Tl2SeS4 in C2/m was studied in r2SCAN+rVV10 shifted to the HSE06 gap, where its theoretical absorption edge offset above E_g equals 0.51 eV, its direct optical absorption onset E_onset at 10 μm⁻¹ equals 1.93 eV, its α_dir(589 nm) equals 27 per μm and its ideal solar cell efficiency for a 0.5 μm thick absorber with direct absorption only equals 18.0 %.

Within r²SCAN, intermetallic Ta2MoIr in #225 is found to have an unscreened Drude plasma energy of 4.83 eV, a lowest plasmon energy of 16.22 eV, a percentage of solar radiation absorbed by an opaque slab of 42 %, a visible light transmittance of a 10 nm film of 10 % and an interband ε_2 averaged over 800–2500 nm of 20.

Within r²SCAN, the titanium oxide Ti2O in #58 is found to have an enthalpy of formation of -1.99 eV/atom.

the rubidium tin hydride RbSnH in #11 was studied in HSE, where its theoretical minimum direct band gap equals 1.01 eV, its theoretical E_gap with SO coupling equals 0.95 eV and its theoretical direct band gap with SOC equals 0.96 eV.

Within r2SCAN+U+rVV10, the potassium lead manganese bromide K2PbMnBr6 in #148 is found to have an enthalpy of formation of -1.46 eV/atom.

Within r²SCAN, intermetallic MgCoZn2 in #139 is found to have an imaginary part of the interband dielectric function at 0.5 eV of 7.1, an imaginary part of the interband dielectric function at 0.75 eV of 15, an imaginary part of the interband dielectric function at 1 eV of 21, an imaginary part of the interband dielectric function at 1.25 eV of 32, an imaginary part of the interband dielectric function at 1.5 eV of 32 and an imaginary part of the interband dielectric function at 2 eV of 28.

Within r²SCAN, intermetallic MgFe4Rh5 in #123 is found to have a total magnetic moment per atom of 1.81 Bohr magnetons per atom.

KCdCoCl5 in C2/c was studied in HSE, where its max abs(m) in Co atomic spheres equals 2.60 μB.